Formula & Theory & Result \\
\hline
Fm-3m SrF$_{2}$ (110)/R-3c AlF$_{3}$ (10-14) interface, lattice match 3 & r2SCAN+rVV10 & ideal work of separation (W$_{sep}$) 0.810 J m⁻²; shortest distance across the interface 1.73 angstrom; dipole-induced potential shift at the interface -2.65 eV \\
Fm-3m Ag (100)/Pmc2$_{1}$ AlGaN$_{2}$ (010) [wurtzite (10-10)] interface, lattice match 2 & r2SCAN+rVV10 & shortest distance across the interface 2.25 angstrom; dipole-induced potential shift at the interface -0.479 eV \\
I-42d CuInTe$_{2}$ (110) with a C2/c BeP$_{2}$ (110) overlayer & r2SCAN+rVV10 with HSE06 band edges & valence band step from the substrate to the film -0.247 eV; conduction band step from the substrate to the film 0.470 eV \\
Fm-3m CaS(100) on P-3m1 SrMg2Bi2(0001) & r2SCAN+rVV10 with HSE06 band edges & valence band step from the substrate to the film -2.94 eV; conduction band step from the substrate to the film -0.107 eV \\